Computed values

a-InGaZnO₄ obtained at a quenching rate of 270 K ps⁻¹, 12 O atoms (those within 4 Å of the defect) at an O vacancy (charge 0; the missing O was bonded to 2 In and 1 Zn; nearest metals Zn at 1.7 Å, In at 1.9 Å, In at 2.4 Å, Zn at 2.9 Å and Zn at 3.1 Å) by r²SCAN (remark: not checked against measurements; a learned potential made the glass) -> initial-state contribution to the mean oxygen 1s binding-energy shift from the same atoms in the absence of the defect 0.13 eV
In-Ga-Zn oxide (amorphous, 1:2:1 metal atomic ratio), 12 O atoms (those within 4 Å of the defect) at an O vacancy (charge 0; the missing O was bonded to 3 Ga; nearest metals Ga at 1.6 Å, Ga at 1.8 Å, Ga at 2.4 Å, Zn at 2.7 Å and Ga at 3.5 Å) by r²SCAN (remark: not checked against measurements; a learned potential made the glass) -> initial-state contribution to the mean oxygen 1s binding-energy shift from the same atoms in the absence of the defect 0.18 eV
monoclinic HfO2(010) between Mo(110) electrodes with 5.6 more O per nm², model's 5 O atoms bonded to two Hf and one Mo in the monoclinic HfO2(010) in a stack by PBEsol on r2SCAN geometries (remark: atoms' shifts narrowly missed their lab check; one small model of the interface; the shift's zero is unsure by a few tenths of an eV) -> avg. initial-state O 1s CLS w.r.t. the average BE 3–5.5 Å from the metal in m-HfO₂(010) -0.28 eV, min ΔE_init(O 1s) relative to the mean binding energy 3–5.5 Å from the metal in monoclinic HfO₂(010) -0.48 eV, highest O 1s binding-energy shift in the initial-state approximation, referenced to the average 3–5.5 Å from the metal in monoclinic HfO₂(010) -0.05 eV
In-Ga-Zn oxide (amorphous, 2:1:2 metal atomic ratio), 10 non-hydroxyl O atoms (those within 4 Å of the defect) at interstitial H (charge -1; as a hydroxyl; nearest metals Zn at 2.5 Å, In at 2.7 Å, Ga at 2.7 Å, Ga at 2.9 Å and Ga at 3.0 Å) by r²SCAN (remark: not checked against measurements; a learned potential made the glass; it may ionize in a larger cell; metals trap two of the electrons, and in HSE06 such forms are almost never as stable as charge +1; includes a lasting rearrangement of the glass; without the cell's charged background, about 0.2 eV higher per unit of positive charge) -> initial-state contribution to the mean oxygen 1s binding-energy shift from the same atoms in the absence of the defect -0.05 eV
In-Zn-O in the amorphous phase (In:Zn at. ratio 1:3), 12 O atoms (those within 4 Å of the defect) at an O vacancy (charge +2; the missing O was bonded to 2 In and 2 Zn; nearest metals In at 2.1 Å, Zn at 2.6 Å, Zn at 2.6 Å, In at 2.7 Å and Zn at 3.2 Å) by r²SCAN (remark: not checked against measurements; a learned potential made the glass; includes a lasting rearrangement of the glass; without the cell's charged background, about 0.2 eV higher per unit of positive charge) -> initial-state contribution to the mean oxygen 1s binding-energy shift from the same atoms in the absence of the defect 0.12 eV
In-Ga-Zn oxide (amorphous, 5:1:6 metal atomic ratio), 11 O atoms (those within 4 Å of the defect) at an O vacancy holding one H (charge +1; as H on metal; the missing O was bonded to 3 In; nearest metals In at 2.1 Å, In at 2.3 Å, In at 2.6 Å, In at 2.9 Å and In at 3.3 Å) by r²SCAN (remark: not checked against measurements; a learned potential made the glass; without the cell's charged background, about 0.2 eV higher per unit of positive charge) -> initial-state contribution to the mean oxygen 1s binding-energy shift from the same atoms in the absence of the defect 0.15 eV
In-Ga-Zn oxide (amorphous, 2:2:1 metal atomic ratio), 13 non-hydroxyl O atoms (those within 4 Å of the defect) at interstitial H (charge +1; as a hydroxyl; nearest metals Ga at 2.4 Å, In at 2.5 Å, Ga at 2.7 Å, Ga at 2.8 Å and In at 3.2 Å) by r²SCAN (remark: not checked against measurements; a learned potential made the glass; without the cell's charged background, about 0.2 eV higher per unit of positive charge) -> initial-state contribution to the mean oxygen 1s binding-energy shift from the same atoms in the absence of the defect 0.03 eV
In-Ga-Zn oxide (amorphous, 2:1:1 metal atomic ratio), 10 non-hydroxyl O atoms (those within 4 Å of the defect) at interstitial H (charge -1; as a hydroxyl; nearest metals Zn at 2.4 Å, Zn at 2.5 Å, In at 2.6 Å, In at 2.8 Å and In at 3.0 Å) by r²SCAN (remark: not checked against measurements; a learned potential made the glass; metals trap two of the electrons, and in HSE06 such forms are almost never as stable as charge +1; without the cell's charged background, about 0.2 eV higher per unit of positive charge) -> initial-state contribution to the mean oxygen 1s binding-energy shift from the same atoms in the absence of the defect -0.10 eV
In-Ga-Zn oxide (amorphous, 1:3:2 metal atomic ratio), 13 O atoms (those within 4 Å of the defect) at interstitial H (charge -1; as H on metal; nearest metals Zn at 1.6 Å, Ga at 1.8 Å, Zn at 2.8 Å, Zn at 2.9 Å and Ga at 2.9 Å) by r²SCAN (remark: not checked against measurements; a learned potential made the glass; usually not the lowest form at this charge; without the cell's charged background, about 0.2 eV higher per unit of positive charge) -> initial-state contribution to the mean oxygen 1s binding-energy shift from the same atoms in the absence of the defect -0.14 eV
In-Ga-Zn oxide (amorphous, 1:1:2 metal atomic ratio), 13 O atoms (those within 4 Å of the defect) at interstitial H (charge -1; as H on metal; nearest metals In at 1.8 Å, In at 1.9 Å, Zn at 2.2 Å, Zn at 2.9 Å and Zn at 3.2 Å) by r²SCAN (remark: not checked against measurements; a learned potential made the glass; usually not the lowest form at this charge; includes a lasting rearrangement of the glass; without the cell's charged background, about 0.2 eV higher per unit of positive charge) -> initial-state contribution to the mean oxygen 1s binding-energy shift from the same atoms in the absence of the defect -0.03 eV
Al₂SiO₅ film on the GaN(0001) substrate, model's 9 O atoms bonded to three Al in the amorphous Al2SiO5 in a stack by PBEsol on HSE06 geometries (remark: atoms' shifts narrowly missed their lab check; one small model of the interface) -> mean initial-state O 1s binding energy shift relative to the average in the amorphous Al₂SiO₅ interior -0.14 eV, lowest initial-state contribution to the oxygen 1s chemical shift from the mean peak position inside the amorphous Al₂SiO₅ -0.81 eV, maximum initial-state O 1s core-level shift relative to the mean line inside the amorphous Al₂SiO₅ 1.13 eV
amorphous In-Ga-Zn oxide (In:Ga:Zn = 3:1:2), 12 O atoms (those within 4 Å of the defect) at an O vacancy (charge 0; the missing O was bonded to 2 In and 1 Ga; nearest metals In at 1.7 Å, In at 2.3 Å, Ga at 2.4 Å, Ga at 3.1 Å and Zn at 3.5 Å) by r²SCAN (remark: not checked against measurements; a learned potential made the glass; it may ionize in a larger cell) -> initial-state contribution to the mean oxygen 1s binding-energy shift from the same atoms in the absence of the defect 0.01 eV
Ga-Zn-O in the amorphous phase (Ga:Zn at. ratio 1:2), 11 O atoms (those within 4 Å of the defect) at interstitial H (charge -1; as H on metal; nearest metals Zn at 1.6 Å, Zn at 1.8 Å, Zn at 2.8 Å, Zn at 3.2 Å and Ga at 3.3 Å) by r²SCAN (remark: not checked against measurements; a learned potential made the glass; usually not the lowest form at this charge; includes a lasting rearrangement of the glass; without the cell's charged background, about 0.2 eV higher per unit of positive charge) -> initial-state contribution to the mean oxygen 1s binding-energy shift from the same atoms in the absence of the defect -0.17 eV
amorphous InGaZn₄O₇ capped with amorphous Al₂O₃, model's 5 O atoms bonded to three Al and one Zn in the amorphous Al2O3 in a stack by PBEsol on HSE06 geometries (remark: atoms' shifts narrowly missed their lab check; one small model of the interface; includes this model's interface dipole) -> mean initial-state O 1s binding energy shift relative to the average in the amorphous InGaZn₄O₇ interior -0.61 eV, lowest initial-state contribution to the oxygen 1s chemical shift from the mean peak position inside the amorphous InGaZn₄O₇ -0.92 eV, maximum initial-state O 1s core-level shift relative to the mean line inside the amorphous InGaZn₄O₇ -0.31 eV
Hf₀.₅Zr₀.₅O₂ on SiO₂/Si(001), model's 24 O atoms bonded to two Si in the amorphous SiO2 on the channel's upper face in a stack by PBEsol on HSE06 geometries (remark: atoms' shifts narrowly missed their lab check; one small model of the interface) -> avg. initial-state O 1s CLS w.r.t. the average BE within a-SiO₂ on the upper channel face -0.01 eV, minimum initial-state O 1s core-level shift relative to the mean binding energy inside the amorphous SiO₂ on the top surface of the channel -0.23 eV, maximum initial-state contribution to the O 1s chemical shift with respect to the interior average of the amorphous SiO₂ on the channel's upper surface 0.38 eV
In-Zn-O in the amorphous phase (In:Zn at. ratio 1:5), 17 non-hydroxyl O atoms (those within 4 Å of the defect) at an O vacancy holding two H (charge +2; as one H on metal and a hydroxyl; the missing O was bonded to 3 In; nearest metals In at 2.1 Å, In at 2.2 Å, In at 2.9 Å, Zn at 3.5 Å and In at 3.6 Å) by r²SCAN (remark: not checked against measurements; a learned potential made the glass; without the cell's charged background, about 0.2 eV higher per unit of positive charge) -> initial-state contribution to the mean oxygen 1s binding-energy shift from the same atoms in the absence of the defect 0.13 eV
In-Ga-Zn oxide (amorphous, 3:2:1 metal atomic ratio), 15 O atoms (those within 4 Å of the defect) at an O vacancy (charge 0; the missing O was bonded to 2 In and 2 Ga; nearest metals In at 1.9 Å, Ga at 2.2 Å, In at 2.3 Å, Ga at 2.4 Å and In at 2.9 Å) by r²SCAN (remark: not checked against measurements; a learned potential made the glass) -> initial-state contribution to the mean oxygen 1s binding-energy shift from the same atoms in the absence of the defect 0.08 eV
In-Ga-O in the amorphous phase (In:Ga at. ratio 1:1), 14 O atoms (those within 4 Å of the defect) at an O vacancy holding one H (charge -1; as H on metal; the missing O was bonded to 4 In; nearest metals In at 2.1 Å, In at 2.3 Å, In at 2.3 Å, In at 2.6 Å and Ga at 3.1 Å) by r²SCAN (remark: not checked against measurements; a learned potential made the glass; it may ionize in a larger cell; metals trap two of the electrons, and in HSE06 such forms are almost never as stable as charge +1; without the cell's charged background, about 0.2 eV higher per unit of positive charge) -> initial-state contribution to the mean oxygen 1s binding-energy shift from the same atoms in the absence of the defect 0.04 eV
In-Zn-O in the amorphous phase (In:Zn at. ratio 2:1), 11 non-hydroxyl O atoms (those within 4 Å of the defect) at interstitial H (charge -1; as a hydroxyl; nearest metals Zn at 2.2 Å, In at 2.6 Å, Zn at 2.9 Å, In at 3.1 Å and In at 3.1 Å) by r²SCAN (remark: not checked against measurements; a learned potential made the glass; the structure isn't a minimum in HSE06; it may ionize in a larger cell; metals trap two of the electrons, and in HSE06 such forms are almost never as stable as charge +1; includes a lasting rearrangement of the glass; without the cell's charged background, about 0.2 eV higher per unit of positive charge) -> initial-state contribution to the mean oxygen 1s binding-energy shift from the same atoms in the absence of the defect 0.01 eV
In-Ga-Zn oxide (amorphous, 4:2:3 metal atomic ratio), 12 O atoms (those within 4 Å of the defect) at interstitial H (charge -1; as H on metal; nearest metals In at 1.8 Å, Zn at 2.3 Å, In at 2.8 Å, Zn at 3.0 Å and Zn at 3.1 Å) by r²SCAN (remark: not checked against measurements; a learned potential made the glass; usually not the lowest form at this charge; without the cell's charged background, about 0.2 eV higher per unit of positive charge) -> initial-state contribution to the mean oxygen 1s binding-energy shift from the same atoms in the absence of the defect 0.07 eV
In-Ga-Zn oxide (amorphous, 2:1:3 metal atomic ratio), 14 O atoms (those within 4 Å of the defect) at an O vacancy holding one H (charge -1; as H on metal; the missing O was bonded to 1 In and 2 Zn; nearest metals Zn at 1.9 Å, Zn at 2.2 Å, In at 2.4 Å, In at 2.8 Å and Zn at 3.1 Å) by r²SCAN (remark: not checked against measurements; a learned potential made the glass; it may ionize in a larger cell; metals trap two of the electrons, and in HSE06 such forms are almost never as stable as charge +1; without the cell's charged background, about 0.2 eV higher per unit of positive charge) -> initial-state contribution to the mean oxygen 1s binding-energy shift from the same atoms in the absence of the defect -0.09 eV
TiN(001)/monoclinic ZrO₂(010)/TiN(001) capacitor with excess oxygen (5.5 atoms/nm²), model's 17 O atoms bonded to two Zr and one Ti in the monoclinic ZrO2(010) in a stack by PBEsol on r2SCAN geometries (remark: atoms' shifts narrowly missed their lab check; one small model of the interface; the shift's zero is unsure by a few tenths of an eV) -> avg. initial-state O 1s CLS w.r.t. the average BE 3–5.5 Å from the metal in m-ZrO₂(010) -0.06 eV, min ΔE_init(O 1s) relative to the mean binding energy 3–5.5 Å from the metal in monoclinic ZrO₂(010) -0.38 eV, highest O 1s binding-energy shift in the initial-state approximation, referenced to the average 3–5.5 Å from the metal in monoclinic ZrO₂(010) 0.15 eV
HfO₂ on (001) Si with a nitrided SiO₂ IL, model's 3 O atoms bonded to two Hf and one Si in the amorphous SiO2 on the channel's lower face in a stack by PBEsol on HSE06 geometries (remark: atoms' shifts narrowly missed their lab check; one small model of the interface; includes this model's interface dipole) -> avg. initial-state O 1s CLS w.r.t. the average BE within a-SiO₂ on the upper channel face 0.41 eV, minimum initial-state O 1s core-level shift relative to the mean binding energy inside the amorphous SiO₂ on the top surface of the channel 0.20 eV, maximum initial-state contribution to the O 1s chemical shift with respect to the interior average of the amorphous SiO₂ on the channel's upper surface 0.72 eV
In-Ga-Zn oxide (amorphous, 10:1:1 metal atomic ratio), 12 O atoms (those within 4 Å of the defect) at an O vacancy holding one H (charge +1; as H on metal; the missing O was bonded to 3 In; nearest metals In at 2.1 Å, In at 2.3 Å, In at 2.4 Å, In at 2.9 Å and Zn at 3.2 Å) by r²SCAN (remark: not checked against measurements; a learned potential made the glass; without the cell's charged background, about 0.2 eV higher per unit of positive charge) -> initial-state contribution to the mean oxygen 1s binding-energy shift from the same atoms in the absence of the defect 0.12 eV
In-Ga-Zn oxide (amorphous, 4:1:1 metal atomic ratio), 13 O atoms (those within 4 Å of the defect) at an O vacancy holding one H (charge +1; as H on metal; the missing O was bonded to 1 In and 2 Ga; nearest metals Ga at 1.8 Å, In at 2.3 Å, Ga at 2.7 Å, In at 3.6 Å and In at 3.6 Å) by r²SCAN (remark: not checked against measurements; a learned potential made the glass; without the cell's charged background, about 0.2 eV higher per unit of positive charge) -> initial-state contribution to the mean oxygen 1s binding-energy shift from the same atoms in the absence of the defect 0.00 eV
In-Ga-O in the amorphous phase (In:Ga at. ratio 1:2), 12 O atoms (those within 4 Å of the defect) at an O vacancy (charge +2; the missing O was bonded to 4 Ga; nearest metals Ga at 2.1 Å, Ga at 2.1 Å, Ga at 2.1 Å, Ga at 2.2 Å and Ga at 3.3 Å) by r²SCAN (remark: not checked against measurements; a learned potential made the glass; without the cell's charged background, about 0.2 eV higher per unit of positive charge) -> initial-state contribution to the mean oxygen 1s binding-energy shift from the same atoms in the absence of the defect 0.27 eV
amorphous HfO₂ MIM capacitor with Ru(0001) electrodes, model's 5 O atoms bonded to three Hf and one Ru in the amorphous HfO2 in a stack by PBEsol on r2SCAN geometries (remark: atoms' shifts narrowly missed their lab check; one small model of the interface; the stack has a lower, rebuilt form; the shift's zero is unsure by a few tenths of an eV) -> average initial-state O 1s core-level shift relative to the mean line in amorphous HfO₂ 3 to 5.5 Å from the metal 0.61 eV, lowest O 1s binding energy shift without final-state screening, with zero at the mean line in amorphous HfO₂ at a distance of 3 to 5.5 Å from the metal 0.24 eV, O 1s ΔBE (initial state, max) vs. the a-HfO₂ average at 3–5.5 Å from the metal 0.98 eV
a-HfO₂ between two TiN(001) contacts, model's 9 O atoms bonded to two Hf and one Ti in the amorphous HfO2 in a stack by PBEsol on r2SCAN geometries (remark: atoms' shifts narrowly missed their lab check; one small model of the interface; the stack has a lower, rebuilt form; the shift's zero is unsure by a few tenths of an eV) -> average initial-state O 1s core-level shift relative to the mean line in amorphous HfO₂ 3 to 5.5 Å from the metal -0.25 eV, lowest O 1s binding energy shift without final-state screening, with zero at the mean line in amorphous HfO₂ at a distance of 3 to 5.5 Å from the metal -0.55 eV, O 1s ΔBE (initial state, max) vs. the a-HfO₂ average at 3–5.5 Å from the metal 0.02 eV
In-Zn-O in the amorphous phase (In:Zn at. ratio 5:1), 21 O atoms (those within 4 Å of the defect) at an O vacancy holding one H (charge -1; as H on metal; the missing O was bonded to 3 In; nearest metals In at 1.9 Å, In at 2.0 Å, In at 2.4 Å, In at 2.7 Å and Zn at 4.0 Å) by r²SCAN (remark: not checked against measurements; a learned potential made the glass; the structure isn't a minimum in HSE06; it may ionize in a larger cell; metals trap two of the electrons, and in HSE06 such forms are almost never as stable as charge +1; without the cell's charged background, about 0.2 eV higher per unit of positive charge) -> initial-state contribution to the mean oxygen 1s binding-energy shift from the same atoms in the absence of the defect -0.07 eV
In-Ga-Zn oxide (amorphous, 3:1:1 metal atomic ratio), 15 non-hydroxyl O atoms (those within 4 Å of the defect) at interstitial H (charge +1; as a hydroxyl; nearest metals In at 2.4 Å, In at 2.5 Å, In at 2.6 Å, Ga at 3.1 Å and In at 3.1 Å) by r²SCAN (remark: not checked against measurements; a learned potential made the glass; without the cell's charged background, about 0.2 eV higher per unit of positive charge) -> initial-state contribution to the mean oxygen 1s binding-energy shift from the same atoms in the absence of the defect 0.10 eV
HfO₂ with an interfacial layer of SiO₂ on Si₀.₇₅Ge₀.₂₅(001) strained to match silicon, model's 24 O atoms bonded to two Si in the amorphous SiO2 on the channel's upper face in a stack by PBEsol on HSE06 geometries (remark: atoms' shifts narrowly missed their lab check; one small model of the interface; the alloy is an ordered stand-in) -> avg. initial-state O 1s CLS w.r.t. the average BE within a-SiO₂ on the upper channel face -0.01 eV, minimum initial-state O 1s core-level shift relative to the mean binding energy inside the amorphous SiO₂ on the top surface of the channel -0.24 eV, maximum initial-state contribution to the O 1s chemical shift with respect to the interior average of the amorphous SiO₂ on the channel's upper surface 0.40 eV
In-Zn-O in the amorphous phase (In:Zn at. ratio 1:2), 13 O atoms (those within 4 Å of the defect) at an O vacancy holding one H (charge -1; as H on metal; the missing O was bonded to 1 In and 2 Zn; nearest metals Zn at 1.8 Å, Zn at 2.0 Å, In at 2.2 Å, In at 3.2 Å and Zn at 3.3 Å) by r²SCAN (remark: not checked against measurements; a learned potential made the glass; it may ionize in a larger cell; metals trap two of the electrons, and in HSE06 such forms are almost never as stable as charge +1; without the cell's charged background, about 0.2 eV higher per unit of positive charge) -> initial-state contribution to the mean oxygen 1s binding-energy shift from the same atoms in the absence of the defect 0.03 eV